## CH3NH2* → CH2NH2* + H* on the Si-terminated Mo3Si(110) surface
rev-vdW-DF2 results
remark: not checked against measurements
reaction energy (each species adsorbed separately): 0.41 eV

## fluorite calcium fluoride, Na_i, atoms exchanged with reservoirs of the pure elements
r²SCAN with HSE06 band edges results
remark: a lower state may be missing; not checked against measurements
formation energy with Fermi level in mid gap: -0.99 eV
most stable charge with Fermi level in mid gap: 1 e

## gas-phase dissociative ionization e⁻ + IrCp(C2Me2)(CO) → IrCp(CO)⁺ + MeC≡CMe + 2 e⁻, C2Me2: 2-butyne
ωB97M-V//ωB97X-D3(BJ) results
remark: not checked against measurements
thermochemical threshold energy at 0 K: 9.34 eV

## SiO2 (amorphous, surface OH: 4.1 nm⁻²), band of the bend of OH bonded to Si (mixed with the Si-O stretch of OH bonded to Si; motion of the slab's own bonds; one mode per cell) at the reacting site after the step O-H* + (O)2HfCl2* → (O)3HfCl* + HCl (earlier: HfCl4 binds at O-H and loses Cl as HCl, then the grafted group loses Cl as HCl to another O-H), A_cell = 1.5 nm²
r²SCAN+rVV10 results
remark: not checked against measurements; one small patch, and a learned potential made the glass; the product may have lower forms; less sure, as it couples to atoms that were held
infrared intensity (per cell, field normal to the surface): 40 km/mol

## amorphous In-Ga-Zn oxide (In:Ga:Zn = 2:1:2), In atom (neighbours O at 2.14, 2.21, 2.24, 2.26 and 2.26 Å; nearest metal Zn at 2.95 Å; 4.81 Å from the defect) at an O vacancy holding one H (charge 0; as H on metal; the missing O was bonded to 3 In and 1 Ga; nearest metals Ga at 1.8 Å, In at 2.4 Å, In at 2.5 Å, In at 2.6 Å and Ga at 3.4 Å)
DFT-r2SCAN results
remark: not checked against measurements; a learned potential made the glass; it may ionize in a larger cell; this method's Ga and In couplings were 30 to 70% too small in two measured radicals; the isotropic part lacks core polarization; this form is never the stable one in HSE06
isotropic ¹¹⁵In hyperfine coupling: 51.5 MHz
principal ¹¹⁵In hyperfine value (smallest in size): 50.8 MHz
principal ¹¹⁵In hyperfine value (middle in size): 50.9 MHz
principal ¹¹⁵In hyperfine value (largest in size): 52.9 MHz

## La on Hf's site in a stack of monoclinic HfO2(001) between TaC(001) electrodes, 8.4 Å from the electrode's outer plane at interface 1, in the monoclinic HfO2, at a site bonded to 7 O, 7.5×10¹³ per cm²
DFT-HSE06 results
remark: one site in one model
charge state at the electrode's Fermi level: -1 e
number of Bader electrons that the electrode gains from the defect: -0.36
length of the La atom's shortest bond, to O: 2.23 Å
Bader charge of the La atom: 2.19 e

## anti-aligned bilayer SnSe2 under interlayer sliding (initial stacking AbC AcB, final stacking AbC BaC), under +2% biaxial strain, stacking listed bottom to top, anions in uppercase
DFT (LDA) results
remark: not checked against measurements
2D elastic constant C11 of one layer: 57.2 N/m
2D elastic constant C12 of one layer: 12.5 N/m

## a-In–Ga–Zn–O with cation ratio In:Ga:Zn = 2:1:1, O atom (bonded to 2 Ga and 1 Zn; 2.34 Å from the defect) at an O vacancy (charge +2; the missing O was bonded to 2 In and 2 Zn; nearest metals Zn at 1.8 Å, Zn at 2.1 Å, In at 2.3 Å, In at 2.7 Å and Ga at 3.3 Å)
DFT-r2SCAN results
remark: such values missed their lab check; a learned potential made the glass; includes a lasting rearrangement of the glass
quadrupole coupling C_Q of ¹⁷O: 5.46 MHz
field-gradient asymmetry η: 0.52

## wurtzite AlN with Ca on 4.17% of the cation sites and V on 2.08% of the cation sites, stress-free, one quasi-random Al45Ca2VN48 cell, lowest unconstrained path found for polarization reversal in 48 formula units
DFT-r2SCAN results
remark: not checked against measurements
switching barrier: 81.5 meV per formula unit

## wurtzite GaN (P63mc), interstitial Ti, charge +2, spin 1, about C3v symmetry, nucleus: Ga with 4 N at 1.82 to 2.12 Å and 1 Ti at 2.34 Å, 2.34 Å from the atom with the most spin, mean of 3 alike
PBEsol on HSE06 geometries results
quadrupole coupling eQVzz/h of ⁶⁹Ga: -63.5 MHz
net spin on the atom (in its Voronoi cell): 0.048 electrons

## monoclinic hafnia (P21/c), Ru_i, charge +1, spin 1/2, about Ci symmetry, nucleus: O with 4 Hf at 2.13 to 2.28 Å, 3.37 Å from the atom with the most spin, mean of 2 alike
r²SCAN on HSE06 geometries results
remark: in a test radical the isotropic part was over 25% off the all-electron value
isotropic ¹⁷O hyperfine coupling a: -1.52 MHz
axial ¹⁷O hyperfine coupling b (A∥ = a + 2b): -0.71 MHz

## indium arsenide (InAs) (F-43m), Sn_In at the (111) intrinsic stacking fault, in the q = +1 charge state
r²SCAN (VASP) results
remark: not checked against measurements; uncertain by about 0.005 eV from the potential step across the fault
segregation energy (on the site nearest the fault plane, negative if bound, from the side of the polar fault on which the guest's energy is lower): 0.016 eV
segregation energy (on the lowest site near the fault, negative if bound, from the side of the polar fault on which the guest's energy is lower): 0.002 eV